Computed values

InGa2As3 in P3m1, +0.8% biaxial strain in the (10-10) plane; GFN1-xTB (tight binding); cell volume per atom: 24.8 A^3/atom
La2Ru6SiGe3 in P-6m2, -2.4% biaxial strain in the (0001) plane; DFT-PBEsol; a: 5.478 Å; lattice parameter c: 7.605 Å; density ρ: 9.496 g cm⁻³; mean nearest-neighbor separation: 2.574 Å; minimum first-shell distance around La: 3.163 Å; maximum distance from La to its first-shell neighbors: 3.803 Å
LiBaBi in #187; DFT-PBE; Hill shear modulus: 18.21 GPa; Hill-averaged Young's modulus: 44.33 GPa; elastic stiffness coefficient c11: 57.14 GPa; elastic stiffness coefficient c12: 14.54 GPa; elastic stiffness coefficient c13: 9.42 GPa
tantalum disulfide, atomically thin sheet, +2% biaxial strain in its plane; DFT-PBEsol; work function Φ: 6.02 eV
ScGaO₃ in #161, +1% biaxial strain in the (0001) plane; DFT-PBE; a: 5.282 Å; lattice parameter c: 13.85 Å; density ρ: 4.843 g cm⁻³; mean nearest-neighbor separation: 1.989 Å; minimum first-shell distance around Sc: 2.096 Å; maximum distance from Sc to its first-shell neighbors: 2.189 Å
AuPd3In4 in P3m1; MACE-MPA-0 (machine-learned potential); Hill shear modulus: 6.31 GPa; Hill-averaged Young's modulus: 18.30 GPa; elastic stiffness coefficient c11: 57.20 GPa; elastic stiffness coefficient c12: 52.61 GPa; elastic stiffness coefficient c13: 66.70 GPa; elastic stiffness coefficient c33: 134.9 GPa
GeSn₅N₈ in #166; PET-OMat-S (machine-learned potential); Hill shear modulus: 99.46 GPa; Hill-averaged Young's modulus: 247.4 GPa; elastic stiffness coefficient c11: 317.9 GPa; elastic stiffness coefficient c12: 99.56 GPa; elastic stiffness coefficient c13: 61.88 GPa; elastic stiffness coefficient c33: 366.1 GPa
Mg₂AsCl in #160, -3% biaxial strain in the (0001) plane; DFT-PBEsol; a: 4.235 Å; lattice parameter c: 19.66 Å; density ρ: 2.593 g cm⁻³; mean nearest-neighbor separation: 2.499 Å; minimum first-shell distance around Cl: 2.632 Å; maximum distance from Cl to its first-shell neighbors: 2.796 Å
Sr₂PdZnO₄ in #123; SevenNet-0 (machine-learned potential); min. optical phonon freq. at Γ (imag. as negative): -98.98 cm-1
Li₂HgPb in #194; PET-OMat-S (machine-learned potential); Hill shear modulus: 4.78 GPa; Hill-averaged Young's modulus: 13.37 GPa; elastic stiffness coefficient c11: 39.83 GPa; elastic stiffness coefficient c12: 38.49 GPa; elastic stiffness coefficient c13: 2.34 GPa; elastic stiffness coefficient c33: 41.29 GPa
Fe2RuPd2Ni3 in Pmm2, -1.5% biaxial strain in the (010) plane; PET-OMat-S (machine-learned potential); cell volume per atom: 12.5 A^3/atom
Fe4Pt5Ni7 in P-4m2, +4.5% shear strain between [100] and [001]; DFT (LDA); magnetization M: 1.14 μB/atom
NaCl-type cadmium selenide; DFT (r2SCAN); bulk modulus B0: 70 GPa [lab value: bulk modulus 74 GPa (6-coordinate, high-pressure phase)]
GaSnTe₂ in #123; DFT (LDA); DOS within ~0.2 eV of EF: 0.551 states/eV per atom; mean magnitude of the group velocity on the Fermi surface: 5.629 10⁵ m/s
cubic silver tantalate, on the lattice of KTaO3; DFT-PBE; min. optical phonon freq. at Γ (imag. as negative): -93.80 cm-1; ⟨ε∞⟩: 6.648; directionally averaged long-wavelength refractive index: 2.578; birefringence (ne − no): 0.000
TaMo₂SnSe₃S₅ in #156; PBE+D3(BJ); DOS within ~0.4 eV of EF: 0.330 states/eV per atom